## Ag2CdGeSe2S2 [P1]
GGA-PBEsol results
Debye temperature from elastic wave velocities: 197.9 K

## BaCu2In [Pmma]
HSE12s results
calculated energy gap: 0.00 eV